When the band of the bend of SiH bonded to two Si and Sn (the lower in wavenumber of 2 such; one mode per cell) at the reacting site before the step H* + H* → H2(g) (at the two atoms of one dimer (Si-H and Sn-H)) on otherwise adsorbate-free Si(001)(2×1) (slab model with a cell area of 2.4 nm²) is calculated with rev-vdW-DF2 (remark: not checked against measurements), the infrared band strength per cell for out-of-plane polarisation is 0.1 km/mol.

We ran r²SCAN on r²SCAN+rVV10 geometries on reacted CF (split into C (on N and Ti) and F (on Ti)) on bare TiN(100) (coverage 0.86 per nm²) (remark: other products may be lower) and found that its surface work function in the presence of the adsorbate is 3.73 eV.

When the O_i defect in AlN (net spin moment: 1 μB for charge +1, 0 μB for charge 0) is calculated with DD-r²SCAN (remark: the same atoms are lower as another defect; such values missed their lab check), the PL FWHM (0 K, electron capture, initial charge +1) is 0.48 eV.

When Be on Ga's site next to Cl on O's site in beta-Ga2O3 in C2/m (in its lowest form at each charge) is calculated with HSE06 hybrid DFT (remark: not checked against measurements), the ΔE_f (q = 0) at a hydrostatic volume change ΔV/V_0 = -1.5% is 15 meV, the ΔE_f (q = 0) at a hydrostatic volume change ΔV/V_0 = +1.5% is -15 meV, the E_form(ε_biax = -2%) − E_form(ε_biax = 0), (001) plane, q = 0 is -154 meV, the E_form(ε_biax = +2%) − E_form(ε_biax = 0), (001) plane, q = 0 is 158 meV, the change in defect formation energy at -1% strain under uniaxial stress along [100], charge state 0 is -33 meV and the change in defect formation energy at +1% strain under uniaxial stress along [100], charge state 0 is 31 meV.

When Al_5/1T-HfS2 (monolayer) (lowest in energy among the flat-lying isomers) is calculated with r²SCAN+rVV10, the shortest Al-Al internuclear distance in the cluster is 2.58 Å, the distance to the nearest surface S atom is 2.36 Å, the sum of the Hirshfeld spin moments of the cluster atoms is 0.8 Bohr magnetons and the E_adh, frozen free-cluster reference (positive = bound) is 4.04 eV.

When Zr on Hf's site next to interstitial H in HfO2 in Pca21 (charge -1, C1 symmetry, local vibrational mode: the 2nd highest of 3) is calculated with HSE06 at r²SCAN's lattice, the harmonic wavenumber ν̃ is 1353 cm⁻¹.

When the Sc_Si defect in Si2N2O in Cmc2_1 (net spin moment: 1 μB for charge 0, 0 μB for charge -1) is calculated with DD-r²SCAN (remark: such values missed their lab check), the relaxation energy in charge state 0, from the equilibrium geometry of charge state -1 is 1.07 eV, the Huang–Rhys factor on the q = 0 potential energy surface, starting from the q = -1 structure is 23, the accepting-mode phonon energy ħΩ for charge state 0, along the 0/-1 configuration coordinate is 40 meV, the relaxation energy in charge state -1, from the equilibrium geometry of charge state 0 is 1.29 eV, the Huang–Rhys factor on the q = -1 potential energy surface, starting from the q = 0 structure is 23 and the accepting-mode phonon energy ħΩ for charge state -1, along the 0/-1 configuration coordinate is 49 meV.

When amorphous MgAl2O4 with one added Co atom (charge state q = +3, lowest-energy site per supercell, averaged over supercells) is calculated with r2SCAN meta-GGA (remark: a learned potential made the glass), the Q_B(Co) is 1.58 e and the M_tot is 4 Bohr magnetons.